reaction Ru(CH2CHCHCH2)(PhEt)* → Ru(cyclo[C(CHCH3)CHCHCHCHCH])(CH2CHCHCH2)* + H* on Ru(0001) precovered with 7.5 NH per nm², 1.59 nm² cell, PhEt: ethylbenzene; optB88-vdW//rev-vdW-DF2 (remark: the same calculation in rev-vdW-DF2 missed its lab check on clean surfaces' barriers); activation barrier from the adsorbed reactant 0.62 eV; energy of the transition state relative to the gas-phase reactant -0.42 eV; energy of the transition state less that on the clean surface, both relative to the gas 2.32 eV
the reaction CH2CHCH2* → CH2CCH2* + H* on Mo(321); RPBE//rev-vdW-DF2; activation barrier from the adsorbed reactant 1.26 eV
dissociation of adsorbed SiHCl$_{3}$ into adsorbed SiHCl$_{2}$ and adsorbed Cl on the Si-terminated (021) surface of C49-TiSi$_{2}$ (indexed with a < c < b); RPBE//rev-vdW-DF2 (remark: a lower path, on which other bonds change too, may exist; the saddle is mainly another motion than the bond's breaking; further bonds break past the saddle; the reactant is unbound in this method, so this means little); activation barrier from the adsorbed reactant 0.85 eV
CH$_{3}$NCH* → CH$_{3}$NC* + H* on Rh(111); r²SCAN+rVV10//rev-vdW-DF2 (remark: the same calculation in rev-vdW-DF2 missed its lab check; the slab's lower magnetic state isn't used); activation barrier from the adsorbed reactant 0.75 eV